Computed values

| compound | system | functional | remark | ⟨Z*<sub>aa</sub>⟩ of Pb [e] | mean Born charge of lead in the b direction [e] | mean Z*<sub>cc</sub>(Pb) [e] | ⟨Z*<sub>aa</sub>⟩ of Sr [e] | mean Born charge of strontium in the b direction [e] | mean Z*<sub>cc</sub>(Sr) [e] |
|---|---|---|---|---|---|---|---|---|---|
| perovskite SrTiO3 with 2 Pb for Sr in 8 formula units | one quasi-random cell, stress-free, space group Pm, pseudocubic axes a ≤ b ≤ c | PBEsol on r2SCAN+rVV10 geometries | not checked against measurements | 3.40 | 3.45 | 3.76 | 2.63 | 2.65 | 2.58 |